corundum (Al₂O₃), v_Al–Mg_Al complex, most favourable atomic arrangement for each defect charge / HSE06 (remark: the spin is unsure; the supercell may bias an open shell's anisotropy; not checked against measurements) / minimum principal component of the elastic dipole tensor, charge state -1, Fermi level at the valence band maximum (positive for expansion) -1.8 eV / intermediate principal value of the elastic dipole tensor (positive = expansive) for charge state -1, Fermi level at the VBM 13.2 eV / maximum eigenvalue of the elastic dipole tensor P_ij for q = -1 and E_F = E_VBM (positive = expansive) 21.1 eV
HfF4(100) with one added HfF4 unit, reaction Hf(NMe2)* + 3 F* → HfF3(NMe2)(g) at the added Hf atom (originally bonded to 6 F), 1.52 nm² cell / rev-vdW-DF2//r²SCAN+rVV10 (remark: not checked against measurements) / E_des of the etch product 1.68 eV